[DFT-r2SCAN] Ag₅Si [#38], +3% uniaxial strain along [100]: volume = 17 Å³/atom
[PET-OMat-S (machine-learned potential)] PdNiCo₁₀Mn₈ [#139], -1.2% biaxial strain in the (001) plane: volume = 12 Å³/atom